formula	symmetry	case	functional	volume [Å³ per atom]
NpAsS	P4/nmm	+0.5% biaxial strain in the (001) plane	PET-OMat-S (machine-learned potential)	20.3